First-principles data

Q: What does r²SCAN on HSE06 geometries give for manganese at the titanium position in anatase titanium dioxide in I41/amd (charge state -1, spin state S = 2, symmetry close to D_2d)?
A: The net spin on all the Mn atoms is 3.62 electrons, the net spin on all the O atoms is 0.16 electrons and the net spin on all the Ti atoms is 0.21 electrons.